Computed values

Q: What does GGA-PBEsol give for nickel atoms randomly occupying aluminum lattice sites in Ni-Al compound NiAl (Pm-3m, #221) (2.8 defects per 100 lattice sites, i.e. 6% of the Al sublattice)?
A: The typical nearest-neighbor distance d(Al–Al) is 2.84 Å, the typical interatomic distance from aluminum to the closest nickel atom is 2.45 Å and the typical nearest-neighbor distance d(Ni–Ni) is 2.81 Å.

Q: What does r2SCAN+rVV10 give for a freestanding ZrO2 membrane with (001) faces and 6 cation layers, derived from the polar oIII polymorph (Pca2_1) ([001] polar axis, 1×2 in-plane supercell, 1 extra O²⁻ on the positive surface and 1 missing from the negative surface per 53 Å²) (remark: not checked against measurements)?
A: The E_surf (mean of both faces) is 2.12 J/m^2, the E_rel (reference: bulk monoclinic P21/c) is 623.0 meV per cation, the E_rel of the parent crystal (reference: bulk monoclinic P21/c) is 34.8 meV per cation and the vacuum level step across the film (positive-polarization side minus negative-polarization side) is -0.61 eV.

Task: estimate the PBE0-D3(BJ)/SMD//B3LYP-D4 result for the aqueous oxidation of the Si-C bond of Si(OH)3-CH3 (a cluster model of a low-k organosilicate) by HO2⁻ (with 3 extra water molecules treated explicitly, 1 mol L⁻¹ etchant, oxidation via a multistep mechanism) (remark: this method missed its lab check).
Answer: relative Gibbs energy of the pre-reactive complex (25 °C, separated reactants as zero) -12.8 kJ/mol, Gibbs energy of activation Δ‡G for TS1 measured from the isolated reactants (formation of the Si-O bond, 25 °C) 39.3 kJ/mol, Gibbs energy of the addition intermediate at 25 °C measured from the isolated reactants 32.7 kJ/mol, Gibbs energy of the second transition state relative to the separated reactants (C-O forms, Si-C breaks, O-O breaks and H transfer, 25 °C) 101.6 kJ/mol and G(product complex) − G(separated reactants) at 25 °C -327.9 kJ/mol

Q: What does LAK on r2SCAN geometries give for a Ga atom (with a share of the trapped electrons; neighbours O at 1.92, 1.94 and 1.97 Å; nearest metal Ga at 2.87 Å; 1.43 Å from the defect) at an O vacancy (charge 0; the missing O was bonded to 4 Ga; nearest metals Ga at 1.4 Å, Ga at 2.0 Å, Ga at 2.1 Å, Ga at 2.2 Å and Ga at 3.4 Å) in Ga2O3 in the amorphous state (remark: such values missed their lab check; a learned potential made the glass)?
A: The C_Q(⁷¹Ga) is -28.4 MHz and the quadrupole asymmetry parameter η is 0.52.

Task: estimate the ωB97M-V//PBE0-D3(BJ) result for gaseous PbMe (remark: spin-orbit coupling is treated only roughly).
Answer: multiplicity of the most stable spin state 2

Task: estimate the scalar-relativistic r2SCAN result for the Co + Cu system (two neutral atoms in free space) (lowest-lying state found, taken as positive with the positive pole at Cu).
Answer: dipole moment with the atoms 2 Å apart -0.81 D

Task: estimate the rev-vdW-DF2 result for Co(0001) with adsorbed Co(C2H4) (remark: this method missed its lab check).
Answer: formation energy relative to Co(s), CH4(g) and H2(g) 2.17 eV

Task: estimate the B2GP-PLYP-D3(BJ)//ωB97X-D3(BJ) result for the gas-phase dissociative ionization e⁻ + CoCl2(NMe3) → CoCl2⁺ + NMe3 + 2 e⁻ (remark: not checked against measurements).
Answer: Eth (thermochemical, 0 K) 11.99 eV

Q: What does ωB97M-V with measured sublimation enthalpies give for conversion of one Mo(CH2CHCH2)4(g) with 6 HCHO(g) to Mo(s), releasing 6 C2H2(g), 6 CO(g) and 10 H2(g) (remark: this method missed its lab check)?
A: The enthalpy change of the reaction at 298 K is 11.15 eV.

Q: What does optB88-vdW//rev-vdW-DF2 give for the elementary step Rh(CH2CHCH2)3* + O* → Rh(CH2CHCH2)2* + CH2CH(CH2)O* on Rh(211) (remark: the same calculation in rev-vdW-DF2 missed its lab check; a much lower path may exist; only an estimate, as no saddle converged)?
A: The ΔE‡ from the separately adsorbed reactants is 1.11 eV.

Q: What does LAK + Boltzmann transport with a constant mean free path give for SrPb3 (Pm-3m) (r2SCAN structure) (remark: the same calculation in r2SCAN missed its lab check; the lattice has imaginary phonons at 295 K in one or more functionals)?
A: The apparent carrier concentration from the magnitude of the mean Hall coefficient at 295 K is 0.199 ×10²² cm⁻³ and the Hall mobility per nm of mean free path at 295 K is 11.7 cm² V⁻¹ s⁻¹.

Task: estimate the r2SCAN-D4//ωB97X-D3(BJ) result for the gas-phase ion-pair formation e⁻ + Rh(MeCp)(C4H6) → Rh(MeCp)⁻ + 1,3-C4H6⁺ + e⁻ (ligand: butadiene) (remark: not checked against measurements; the double hybrid and the other functionals disagree).
Answer: Eth (thermochemical, 0 K) 11.42 eV

Q: What does DFT-LDA give for monoclinic (P21/c) ZrO2 with Li on 6.25% of the cation sites and compensating vacancies on 4.69% of the O sites (stress-free, one quasi-random Zr30Li2O61 cell) (remark: not checked against measurements)?
A: The shortest cell edge in the pseudocubic setting is 5.102 Å, the pseudocubic lattice parameter bpc, with apc ≤ bpc ≤ cpc is 5.133 Å and the maximum pseudocubic lattice parameter is 5.262 Å.

Q: What does r2SCAN+rVV10 give for the etch step *AsH2 + *AsH → *As + AsH3(g) (AsH3 forming from AsH2 and a neighbouring AsH; once the site has reacted with 3 HF) on pristine In0.5Ga0.5As(110) surface (1.46 nm^2 surface supercell) (remark: the alloy is an ordered stand-in; the saddle covers only a later part of the step)?
A: The Bader charge of the reacting In atom at the transition state is 1.00 e, the Bader charge of the reacting Ga atom at the transition state is 1.05 e and the Bader charge of the reacting H atom at the transition state is 0.04 e.

Task: estimate the RPBE + transition-state theory with a kT/h prefactor result for a Si dangling bond (backed by three Si, a centre of the Pb family) near the interface of SiO2 on Si(110) (0.7 Å into the Si from interface 2, total charge 0, reaction: Si• + H2 → Si-H + H) (remark: one path at one site in one model; the released atom ends up bonded, not free; the same calculation in HSE06 missed its lab check).
Answer: log10(k_forward [s⁻¹]), ZPE included, at 125 °C 3.4, log10(k_forward [s⁻¹]), ZPE included, at 400 °C 7.5, decadic logarithm of the ZPVE-corrected rate constant of the reverse reaction in s⁻¹ at 125 °C 6.0 and decadic logarithm of the ZPVE-corrected rate constant of the reverse reaction in s⁻¹ at 400 °C 9.1

Task: estimate the HSE06 hybrid DFT result for wurtzite AlN alloyed with Yb at 25% of the cation sites (unstressed, disorder represented by a single Al36Yb12N48 quasirandom cell) (remark: the same calculation in r2SCAN+rVV10 missed its lab check).
Answer: high-frequency dielectric constant perpendicular to the c axis 4.66 and ε∞ (E ∥ c) 4.81

Task: estimate the r2SCAN+rVV10//rev-vdW-DF2 result for the elementary step RuHCl3* + H* → RuCl3* + H2* on Ru(0001) (remark: this method puts whole depositions too far uphill).
Answer: surface reaction energy ΔE, each adsorbate in its own cell 1.06 eV

Q: What does DD-r2SCAN + one-dimensional multiphonon theory with HSE06 coupling give for a Cr substitutional on Al in corundum (Al2O3) (spin state with total moment 2 μB for defect charge +1 and 3 μB for defect charge 0) (remark: such values missed their lab check badly, and real capture can be far faster)?
A: The hole capture cross-section σp at 300 K via direct multiphonon emission, defect charge q = 0 before capture is 3.3e-17 cm².

Task: estimate the HSE06 on r2SCAN geometries result for an In atom (neighbours O at 2.13, 2.14, 2.17 and 2.33 Å; H at 1.74 Å; nearest metal Zn at 2.87 Å; 1.74 Å from the defect) at interstitial H (charge -1; as H on metal; nearest metals In at 1.7 Å, In at 3.0 Å, Ga at 3.2 Å, In at 3.3 Å and Zn at 3.6 Å) in InGaZnO4 (amorphous, low density, 4.75 g/cm³) (remark: such values missed their lab check, which had only other elements; a learned potential made the glass; usually not the lowest form at this charge).
Answer: C_Q(¹¹⁵In) -369 MHz and quadrupole asymmetry parameter η 0.44

Q: What does r2SCAN on r2SCAN+rVV10 geometries give for a free-standing (100) film of 8 cation layers cut from tetragonal (P42/nmc) HfO2 (indexed on a 3.6 × 3.6 × 5.2 Å cell, with 2 H2O taken up on each face per 37 Å² cell) (remark: the same calculation in r2SCAN+rVV10 missed its lab check)?
A: The E_surf (mean of both faces, relative to the crystal and free H2O at 0 K) is 0.14 J/m^2.

Task: estimate the scalar-relativistic MP2 result for an isolated pair of neutral Ni and Rh atoms (lowest electronic state found, relative to the separate atoms) (remark: not checked against measurements).
Answer: interaction potential at an internuclear distance of 0.7 Å 558.5 eV, interaction potential at an internuclear distance of 0.8 Å 319.3 eV, interaction potential at an internuclear distance of 0.9 Å 189.9 eV, interaction potential at an internuclear distance of 1 Å 114.6 eV, interaction potential at an internuclear distance of 1.1 Å 68.88 eV and interaction potential at an internuclear distance of 1.2 Å 40.82 eV

Task: estimate the RPBE ΔSCF on r2SCAN+rVV10 geometries result for a surface Ru atom (bonded to H, 6 Al and 4 Ru, and to C of the adsorbate; 0.1 Å above the adsorbate-free surface's top heavy atom) beside reacted AlMe2(OiPr) (split into C4H10AlO (on Al and Ru) and CH3 (on Ru)) on bare RuAl(110) (coverage 1.00 per nm²) (remark: its lab check passed, but had no case like this; its calibration, in a metal, may not carry over; other products may be lower).
Answer: Ru 3d5/2 core-level binding energy relative to EF (calibrated against one experimental peak) 278.82 eV

Task: estimate the rev-vdW-DF2 result for Ru_3 cluster on monolayer MoSe2 (lowest-energy structure found, unreacted with the surface) (remark: the same calculation in r2SCAN+rVV10 missed its lab check; rests on an intact structure that is metastable against reacting with the surface).
Answer: E_(N−1) + E1 − EN (adsorbed clusters and isolated adatom) 2.18 eV

Q: What does scalar-relativistic r2SCAN give for the Be + Mn system (two neutral atoms in free space) (lowest-lying state found, taken as positive with the positive pole at Mn)?
A: The dipole moment with the atoms 0.1 Å apart is 1.59 D, the dipole moment with the atoms 0.125 Å apart is 2.41 D, the dipole moment with the atoms 0.15 Å apart is 2.41 D, the dipole moment with the atoms 0.2 Å apart is 2.31 D, the dipole moment with the atoms 0.25 Å apart is 2.23 D and the dipole moment with the atoms 0.3 Å apart is 2.21 D.

Task: estimate the harmonic transition-state theory on rev-vdW-DF2 result for the reaction OCHNCHO* → OCHNCO* + H* on Cu(111) (remark: this method missed its lab check on barriers).
Answer: log10 of the forward rate constant in s⁻¹ at 200 °C -0.2, log10 of the forward rate constant in s⁻¹ at 300 °C 2.2, log10 of the forward rate constant in s⁻¹ at 400 °C 3.9 and log10 of the reverse rate coefficient in s⁻¹ per surface site at 300 °C, for unit coverages of the reacting species 8.8

Q: What does GGA-PBEsol give for rutile-phase TiO2 containing 1 Y and 1 P in place of Ti atoms per 8 formula units (minimum-energy configuration among those tried, relaxed to σ = 0, SG P1, ideal rutile axes a ≤ b, one domain, 0 K, constant strain) (remark: the same calculation in r2SCAN+rVV10 missed its lab check; the cell is polar, so this may be a frozen ferroelectric's response; undoped rutile TiO2 comes out much too soft)?
A: The static relative permittivity εr (lowest principal value) is 39.7, the second-largest eigenvalue of the total (electronic + ionic) dielectric tensor is 45.9 and the static relative permittivity εr (maximum principal value) is 55.0.

Task: estimate the B3LYP-D4/C-PCM result for the second intermediate in the aqueous cleavage of the Si-O bond of Si(OH)2F-OSiH3 (a cluster model of SiO2) by water (helped by H2SO4) (3 further explicit waters, etchant at 1 mol/L, its parts already together, associative path; at this point: adduct).
Answer: d(Si–O) for the bond to the leaving group 1.773 Å

Task: estimate the r2SCAN with semicore states result for the 96 O atoms in indium zinc oxide (amorphous, 2 In per 1 Zn) (pristine, quenched model 1) (remark: such values missed their lab check; a learned potential made the glass).
Answer: average magnitude of the ¹⁷O quadrupole coupling constant C_Q over all O atoms 2.72 MHz, magnitude of the ¹⁷O quadrupole coupling constant C_Q averaged over the 24 atoms with 3 metal nearest neighbors 4.32 MHz, magnitude of the ¹⁷O quadrupole coupling constant C_Q averaged over the 67 atoms with 4 metal nearest neighbors 2.22 MHz and magnitude of the ¹⁷O quadrupole coupling constant C_Q averaged over the 5 atoms with 5 metal nearest neighbors 1.57 MHz

Task: estimate the LC-ωPBE-D3(BJ)/SMD//B3LYP-D4 result for the reaction in which H2O2 in water oxidizes the indium–phosphorus bond of the InP model cluster InCl2(H2O)-PH2 (with 3 extra water molecules treated explicitly, 1 mol L⁻¹ etchant, oxidation via a multistep mechanism) (remark: this method missed its lab check; includes the metal's uptake of water; the metal may hold too few waters).
Answer: G(product complex) − G(separated reactants) at 25 °C -337.4 kJ/mol

Task: estimate the HISS + one-dimensional multiphonon theory with HSE06 coupling result for a Cu substitutional on Ga in wurtzite GaN (spin state with total moment 1 μB for defect charge -1 and 0 μB for defect charge -2) (remark: other routes probably dominate; such values missed their lab check badly, and real capture can be far faster).
Answer: electron capture cross section by direct multiphonon emission at 300 K for the defect in charge state -1 2.7e-19 cm²

Q: What does r2SCAN meta-GGA give for an In atom (bonded to 6 O at 2.09 to 2.34 Å) in amorphous indium gallium zinc oxide with an atomic ratio of In:Ga:Zn = 2:1:1 (pristine, quenched model 3) (remark: such values missed their lab check, which had only other elements; a learned potential made the glass)?
A: The C_Q(¹¹⁵In) is -254 MHz and the quadrupole asymmetry parameter η is 0.36.

Task: estimate the r2SCAN-D4/SMD//B3LYP-D4 with no outer waters result for the binding of HO2⁻ to [Ni(HO2)2(H2O)4] in water to give [Ni(HO2)3(H2O)3]⁻ and H2O (ligand, in any protonation state: peroxide) (remark: the same calculation in ωB97M-V/SMD missed its lab check; the method's mean absolute error on like measurements is 8.8 log units).
Answer: common logarithm of the equilibrium binding constant at 25 °C 10.9